First-principles data

Crystal & Space group & Functional & Result \\
\hline
Na$_2$SrAg$_2$As$_2$ & R-3m & r2SCAN & interband ε$_2$ at 3 eV 13; interband ε$_2$ at 5 eV 7.1 \\
Li$_6$HgSn & R-3m & r2SCAN & interband ε$_2$ at 0.5 eV 69; interband ε$_2$ at 0.75 eV 30; interband ε$_2$ at 1 eV 13; interband ε$_2$ at 1.25 eV 12; interband ε$_2$ at 1.5 eV 14; interband ε$_2$ at 2 eV 6.5 \\
Mg3RhAl3Ge2 & P-62m & r2SCAN & interband ε$_2$ at 3 eV 22; interband ε$_2$ at 5 eV 8.2 \\
La4Ni3Sn & Pmm2 & r2SCAN & interband ε$_2$ at 3 eV 14; interband ε$_2$ at 5 eV 6.3 \\
Ba$_3$Cu$_2$Zn$_4$ & P-6m2 & r2SCAN & interband ε$_2$ at 0.5 eV 74; interband ε$_2$ at 0.75 eV 46; interband ε$_2$ at 1 eV 36; interband ε$_2$ at 1.25 eV 26; interband ε$_2$ at 1.5 eV 18; interband ε$_2$ at 2 eV 9.3 \\
CaInSn$_2$ & P4/mmm & r2SCAN & interband ε$_2$ at 3 eV 7.3; interband ε$_2$ at 5 eV 5.0 \\
SrAgIn$_3$ & I4mm & r2SCAN & interband ε$_2$ at 0.5 eV 22; interband ε$_2$ at 0.75 eV 20; interband ε$_2$ at 1 eV 20; interband ε$_2$ at 1.25 eV 22; interband ε$_2$ at 1.5 eV 33; interband ε$_2$ at 2 eV 17 \\
ScIr$_3$B$_3$ & P6$_3$/m & r2SCAN & interband ε$_2$ at 0.5 eV 70; interband ε$_2$ at 0.75 eV 39; interband ε$_2$ at 1 eV 29; interband ε$_2$ at 1.25 eV 26; interband ε$_2$ at 1.5 eV 24; interband ε$_2$ at 2 eV 16 \\
Zr$_6$ZnAs$_2$ & P-62m & r2SCAN & interband ε$_2$ at 3 eV 14; interband ε$_2$ at 5 eV 10 \\
Cu$_5$Ag$_3$ & P4/mmm & r2SCAN & interband ε$_2$ at 0.5 eV 15; interband ε$_2$ at 0.75 eV 8.2; interband ε$_2$ at 1 eV 7.7; interband ε$_2$ at 1.25 eV 4.2; interband ε$_2$ at 1.5 eV 2.4; interband ε$_2$ at 2 eV 5.1 \\
Ta$_4$SeS & P4mm & r2SCAN+rVV10 & interband ε$_2$ at 0.5 eV 82; interband ε$_2$ at 0.75 eV 51; interband ε$_2$ at 1 eV 39; interband ε$_2$ at 1.25 eV 41; interband ε$_2$ at 1.5 eV 29; interband ε$_2$ at 2 eV 15 \\
TiTa$_2$Au & P4mm & r2SCAN & interband ε$_2$ at 3 eV 14; interband ε$_2$ at 5 eV 9.4 \\